Simulation summary

beta-quartz silica, +2% (11-20) biaxial strain, out-of-plane dimension fixed | PBE+D3(BJ) (remark: doubtful) | m$_h$* (harmonic average over directions): 2.647 mₑ
rhombohedral BaFe$_2$HfO$_6$ (R3) | DFT (PBEsol) | m$_h$* (harmonic average over directions): 2.298 mₑ | highest spin magnetic moment among all atomic sites: 3.658 Bohr magnetons
tetragonal Sr$_2$TiPbO$_6$ (P4/mmm) | DFT (PBE) (remark: doubtful) | m$_h$* (harmonic average over directions): 0.535 mₑ
triclinic CaGe$_2$O$_5$ (P-1), +1.5% axial strain in the [010] direction | revPBE+D3(BJ) (remark: doubtful) | m$_h$* (harmonic average over directions): 2.935 mₑ
tetragonal ordered Ge$_{0.2}$Si$_{0.8}$C (I-4m2), (001) in-plane biaxial strain of +1.6% | DFT-LDA (remark: doubtful) | m$_h$* (harmonic average over directions): 0.574 mₑ
GeTiO$_3$, two-dimensional structure | DFT (PBEsol) | m$_h$* (harmonic average over directions): 1.179 mₑ | in-plane ⟨Y$_{2D}$⟩: 116.4 N/m
rock-salt potassium bromide (Fm-3m) | PBE+SOC | m$_h$* (harmonic average over directions): 1.302 mₑ
Mo2S3Se (P3m1), -2% uniaxial strain along [0001] | vdW-DF-cx | m$_h$* (harmonic average over directions): 0.729 mₑ | total energy per atom referenced to zero strain: 1.450 meV atom⁻¹ | uniaxial stress (tension positive): -1.359 GPa
rhombohedral Pb$_2$HfTiO$_6$ (R3m) | r2SCAN meta-GGA | m$_h$* (harmonic average over directions): 0.606 mₑ
LaLuO3 (P3m1) | DFT-LDA | m$_h$* (harmonic average over directions): 1.145 mₑ
AlIn3P4 (P-43m) | r2SCAN meta-GGA | m$_h$* (harmonic average over directions): 0.248 mₑ
rhombohedral NaAuC$_2$N$_2$ (R-3), (0001) in-plane biaxial strain of -1% | DFT (PBEsol) (remark: doubtful) | m$_h$* (harmonic average over directions): 0.290 mₑ